Simulation summary

hexagonal MgB₂, +3% uniaxial deformation along [112̄0]; LDA; density of states within about 0.2 eV of the Fermi energy 0.235 states/eV per atom; average electron speed at the Fermi level 8.368 10⁵ m/s; E_strain 10.87 meV/atom; uniaxial stress (tension positive) 12.36 GPa
211 MAX phase V₂AlC, +3% uniaxial deformation along [11̄00]; SCAN+rVV10; density of states within about 0.2 eV of the Fermi energy 0.555 states/eV per atom; E_strain 9.119 meV/atom; uniaxial stress (tension positive) 8.431 GPa
MgScAg₂ (space group Fm3̄m, #225), constrained to the MgScCu₂ lattice; PBEsol; density of states within about 0.2 eV of the Fermi energy 0.547 states/eV per atom; average electron speed at the Fermi level 5.789 10⁵ m/s; Drude plasma energy ħω_p averaged over directions 5.778 eV; direction-averaged ρλ 9.442 10⁻¹⁶ Ω m²
FeSi-type PtAl, +1.6% (111) biaxial strain; PBEsol+SOC; density of states within about 0.2 eV of the Fermi energy 0.215 states/eV per atom
Ta3Sn (space group Pm-3n), -2.4% biaxial strain in the (001) plane; HSE12s; density of states within about 0.2 eV of the Fermi energy 0.783 states/eV per atom; E_strain 28.17 meV/atom; average in-plane stress (tensile positive) -10.35 GPa
AuIn2 (space group Fm-3m), +0.8% uniaxial strain along [111]; LDA; density of states within about 0.2 eV of the Fermi energy 0.342 states/eV per atom; average electron speed at the Fermi level 11.59 10⁵ m/s
AgIn2NiBiSb (space group C2), at 8 GPa; HSE06; density of states within about 0.2 eV of the Fermi energy 0.388 states/eV per atom
BaCa₄Cd (space group P4/mmm, #123), -1.5% (001) biaxial strain; HSEsol; density of states within about 0.2 eV of the Fermi energy 0.990 states/eV per atom
Ag₈Al (space group I4/mmm, #139), -1.5% (110) biaxial strain; HSE06; density of states within about 0.2 eV of the Fermi energy 0.235 states/eV per atom; E_strain 2.468 meV/atom; average in-plane stress (tensile positive) -1.501 GPa
SnVS₃Se (space group P3m1, #156); LDA; density of states within about 0.2 eV of the Fermi energy 0.547 states/eV per atom; largest on-site spin moment 0.000 μ_B
NbSiAs (space group P4/nmm, #129), -3% (110) biaxial strain; HSE03; density of states within about 0.2 eV of the Fermi energy 0.178 states/eV per atom; E_strain 41.70 meV/atom; average in-plane stress (tensile positive) -14.90 GPa
Nb5Hf (space group C2/m), -1.5% uniaxial strain along [100], other dimensions held; r2SCAN; density of states within about 0.2 eV of the Fermi energy 1.395 states/eV per atom